AlSiCN (space group P3m1) / derived from diffusion Monte Carlo on cohesion (with LDA's fixed nodes) and from the RPA on formation and cohesion (on r2SCAN's orbitals) / cohesive-energy deficit in the random-phase approximation (RPA): 0.30 eV/atom
rock-salt CaS (space group No. 225) / derived from diffusion Monte Carlo on cohesion (with LDA's fixed nodes) and from the RPA on formation and cohesion (on r2SCAN's orbitals) / cohesive-energy deficit in the random-phase approximation (RPA): 0.24 eV/atom
MgBeSe2 (space group I-42d) / derived from diffusion Monte Carlo on cohesion (with LDA's fixed nodes) and from the RPA on formation and cohesion (on r2SCAN's orbitals) / cohesive-energy deficit in the random-phase approximation (RPA): 0.18 eV/atom
As₂S₅ (space group No. 2) / derived from diffusion Monte Carlo on cohesion (with LDA's fixed nodes) and from the RPA on formation and cohesion (on r2SCAN's orbitals) / cohesive-energy deficit in the random-phase approximation (RPA): 0.11 eV/atom
C₆H₆O₈N₄ (space group No. 2) / derived from diffusion Monte Carlo on cohesion (with LDA's fixed nodes) and from the RPA on formation and cohesion (on r2SCAN's orbitals) / cohesive-energy deficit in the random-phase approximation (RPA): 0.20 eV/atom
Ba₃O₇Sr₄ (space group No. 166) / derived from diffusion Monte Carlo on cohesion (with LDA's fixed nodes) and from the RPA on formation and cohesion (on r2SCAN's orbitals) / cohesive-energy deficit in the random-phase approximation (RPA): 0.16 eV/atom
As₄SiTe₈ (space group No. 216) / derived from diffusion Monte Carlo on cohesion (with LDA's fixed nodes) and from the RPA on formation and cohesion (on r2SCAN's orbitals) / cohesive-energy deficit in the random-phase approximation (RPA): 0.11 eV/atom
Ba₂Se₄Si (space group No. 11) / derived from diffusion Monte Carlo on cohesion (with LDA's fixed nodes) and from the RPA on formation and cohesion (on r2SCAN's orbitals) / cohesive-energy deficit in the random-phase approximation (RPA): 0.20 eV/atom
LiN₃Si₂ (space group No. 36) / derived from diffusion Monte Carlo on cohesion (with LDA's fixed nodes) and from the RPA on formation and cohesion (on r2SCAN's orbitals) / cohesive-energy deficit in the random-phase approximation (RPA): 0.24 eV/atom
N₃Na (space group No. 166) / derived from diffusion Monte Carlo on cohesion (with LDA's fixed nodes) and from the RPA on formation and cohesion (on r2SCAN's orbitals) / cohesive-energy deficit in the random-phase approximation (RPA): 0.06 eV/atom
Al₂MgN₄Si (space group No. 121) / derived from diffusion Monte Carlo on cohesion (with LDA's fixed nodes) and from the RPA on formation and cohesion (on r2SCAN's orbitals) / cohesive-energy deficit in the random-phase approximation (RPA): 0.21 eV/atom
(CH₆N₃)(C₃H₂O₅N₅)·H₂O (space group No. 2) / derived from diffusion Monte Carlo on cohesion (with LDA's fixed nodes) and from the RPA on formation and cohesion (on r2SCAN's orbitals) / cohesive-energy deficit in the random-phase approximation (RPA): 0.21 eV/atom
AlIS (space group No. 29) / derived from diffusion Monte Carlo on cohesion (with LDA's fixed nodes) and from the RPA on formation and cohesion (on r2SCAN's orbitals) / cohesive-energy deficit in the random-phase approximation (RPA): 0.19 eV/atom
AsCa₂I (space group No. 166) / derived from diffusion Monte Carlo on cohesion (with LDA's fixed nodes) and from the RPA on formation and cohesion (on r2SCAN's orbitals) / cohesive-energy deficit in the random-phase approximation (RPA): 0.29 eV/atom
mazorite (Ba₃O₈P₂) / derived from diffusion Monte Carlo on cohesion (with LDA's fixed nodes) and from the RPA on formation and cohesion (on r2SCAN's orbitals) / cohesive-energy deficit in the random-phase approximation (RPA): 0.20 eV/atom
O₇P₄Se (space group No. 2) / derived from diffusion Monte Carlo on cohesion (with LDA's fixed nodes) and from the RPA on formation and cohesion (on r2SCAN's orbitals) / cohesive-energy deficit in the random-phase approximation (RPA): 0.20 eV/atom